Calculated properties

Calculations on TaP in I41md with GGA-PBEsol yield a reflectance at 589 nm of 49.48 %, an optical constant n at 589 nm of 4.288, an optical constant n at 193 nm of 2.467 and a k at 193 nm of 2.767.
Calculations on TlAgMnSnCl6 in R3, rhombohedral (lattice fixed to that of TlAgMnSnBr6) with HSE yield a reflectance at 589 nm of 10.12 %, an optical constant n at 589 nm of 1.933, a k at 589 nm of 0.000, an optical constant n at 193 nm of 2.168 and a k at 193 nm of 0.863.
Calculations on Ir4AgGa3 intermetallic in P4/mmm, tetragonal with GGA-PBEsol yield a reflectance at 589 nm of 51.15 %, an optical constant n at 589 nm of 3.271, a k at 589 nm of 2.922, an optical constant n at 193 nm of 2.380 and a k at 193 nm of 2.049.
Calculations on Ta8SeS3 in I4mm with r2SCAN+D3(BJ) yield a reflectance at 589 nm of 51.00 %, an optical constant n at 589 nm of 2.655, a k at 589 nm of 2.884, an optical constant n at 193 nm of 2.028 and a k at 193 nm of 2.533.
With r²SCAN, we obtain for SrMg2Pt intermetallic in Cmcm, orthorhombic a reflectance at 589 nm of 59.29 %, an optical constant n at 589 nm of 1.602, a k at 589 nm of 2.995, an optical constant n at 193 nm of 0.956 and a k at 193 nm of 1.272.
With r2SCAN-L, we obtain for BaYCuNiO5 in P4mm a reflectance at 589 nm of 43.24 %, an optical constant n at 589 nm of 1.243, a k at 589 nm of 1.931, an optical constant n at 193 nm of 2.037 and a k at 193 nm of 0.617.
Calculations on Mg4Pt2GaSn intermetallic in P-6m2, hexagonal with LAK yield a reflectance at 589 nm of 49.44 %, an optical constant n at 589 nm of 2.884, a k at 589 nm of 2.780, an optical constant n at 193 nm of 1.272 and a k at 193 nm of 1.727.
With r²SCAN, we obtain for MnFe4Co4Ni intermetallic in P4mm, tetragonal (remark: doubtful) a reflectance at 589 nm of 61.75 %, an optical constant n at 589 nm of 2.897, a k at 589 nm of 3.887, an optical constant n at 193 nm of 0.947 and a k at 193 nm of 1.917.
With r²SCAN, we obtain for rutile PbO2 (+3% biaxial (001) strain at constant perpendicular cell length) a reflectance at 589 nm of 20.82 %, an optical constant n at 589 nm of 2.453, a k at 589 nm of 0.685, an optical constant n at 193 nm of 1.725 and a k at 193 nm of 0.778. In experiments on unstrained PbO2 (P42/mnm), the refractive index is 2.229.
Calculations on SnNbSe4 in C2/m with r2SCAN+rVV10 yield a reflectance at 589 nm of 31.20 %, an optical constant n at 589 nm of 2.390, a k at 589 nm of 1.550, an optical constant n at 193 nm of 1.748 and a k at 193 nm of 2.325.
With r2SCAN+D3(BJ), we obtain for VSn2TaTe7Se in Pm, monoclinic (under 2 GPa) a reflectance at 589 nm of 45.50 %, an optical constant n at 589 nm of 2.850, a k at 589 nm of 2.469, an optical constant n at 193 nm of 1.440 and a k at 193 nm of 2.196.
With AM05, we obtain for Pd12AuSn3 intermetallic in P4/mmm, tetragonal a reflectance at 589 nm of 63.03 %, an optical constant n at 589 nm of 2.900, a k at 589 nm of 4.021, an optical constant n at 193 nm of 1.432 and a k at 193 nm of 1.639.
With r²SCAN, we obtain for BaLuCuNiO5 in P4mm, tetragonal a reflectance at 589 nm of 43.78 %, an optical constant n at 589 nm of 1.369, a k at 589 nm of 2.032, an optical constant n at 193 nm of 2.003 and a k at 193 nm of 0.561.
Calculations on RuO2 in P42/mnm (+6.75% shear strain between [100] and [001]) with r²SCAN (remark: doubtful: two programs disagree under PBEsol) yield a reflectance at 589 nm of 56.76 %, a k at 589 nm of 1.631 and a k at 193 nm of 1.080.
Calculations on WTi2O6 (tungsten titanium oxide) in P-31m, trigonal with TM yield a reflectance at 589 nm of 4.206 %, an optical constant n at 589 nm of 1.420, a k at 589 nm of 0.270, an optical constant n at 193 nm of 1.751 and a k at 193 nm of 0.966.
Calculations on Mg6Rh2Pt intermetallic in P-3m1, trigonal (ε_biax = -2% in the (0001) plane) with r²SCAN yield a reflectance at 589 nm of 56.82 %, an optical constant n at 589 nm of 2.219, a k at 589 nm of 3.193, an optical constant n at 193 nm of 1.002 and a k at 193 nm of 1.662.
With GGA-PBEsol, we obtain for ZnCdSbN3 in Cm, monoclinic a reflectance at 589 nm of 23.31 %, a k at 589 nm of 0.656 and an optical constant n at 193 nm of 2.232.
Calculations on ReNiSn intermetallic in P-43m, cubic (under 20 GPa) with r²SCAN yield a reflectance at 589 nm of 55.42 %, an optical constant n at 589 nm of 3.845, a k at 589 nm of 3.321, an optical constant n at 193 nm of 1.696 and a k at 193 nm of 2.291.
With r²SCAN, we obtain for Ru4CuAl5 in P4/mmm a reflectance at 589 nm of 44.24 %, an optical constant n at 589 nm of 2.065, a k at 589 nm of 2.328, an optical constant n at 193 nm of 2.190 and a k at 193 nm of 1.462.
Calculations on BaCuZn2 intermetallic in R3m, rhombohedral with r²SCAN yield a reflectance at 589 nm of 69.87 %, an optical constant n at 589 nm of 1.183, a k at 589 nm of 3.308, an optical constant n at 193 nm of 0.827 and a k at 193 nm of 1.508.
Calculations on Ta2B (tantalum boride) in I4/mcm, tetragonal (ε_biax = +4.5% in the (001) plane) with r²SCAN yield a reflectance at 589 nm of 50.70 %, an optical constant n at 589 nm of 3.981, an optical constant n at 193 nm of 2.481 and a k at 193 nm of 2.202.
With v2-sregTM, we obtain for YPd5Se (yttrium palladium selenide) in P4/mmm, tetragonal (+3% uniaxial deformation along [001], cell otherwise fixed) a reflectance at 589 nm of 52.42 %, an optical constant n at 589 nm of 3.069, a k at 589 nm of 3.040, an optical constant n at 193 nm of 1.392 and a k at 193 nm of 1.723.
With HSE, we obtain for BaYbCu2Se2F2 in P4mm, tetragonal a reflectance at 589 nm of 20.84 %, an optical constant n at 589 nm of 2.680, a k at 589 nm of 0.000, an optical constant n at 193 nm of 2.119 and a k at 193 nm of 1.313.
Calculations on AlB3N3P in Amm2 with GGA-PBEsol (remark: doubtful) yield a reflectance at 589 nm of 26.98 %, an optical constant n at 589 nm of 2.943 and a k at 589 nm of 0.758.